First-principles data

(11-20)-oriented Ba2CdZnO2S2 surface [P3m1], 8.2 Å thick layer / SevenNet-0+D3(BJ) (machine-learned potential) / surface energy: 0.6 J/m²
KCuH2 [I-42d] / HSE06 / calculated widest DOS gap near the Fermi level E_F: 3.501 eV / calculated highest occupied to lowest unoccupied eigenvalue gap: 3.501 eV
TiNbAlC [P-3m1], neutral Ti_i, supercell size: 32 atoms, reference: pure elements / PET-OMAD-S (machine-learned potential) / defect formation enthalpy ΔH_f: 2.8 eV
(001)-oriented OsSbTe surface [P2_1/c], 9.2 Å thick layer / PBEsol / surface energy: 1.2 J/m²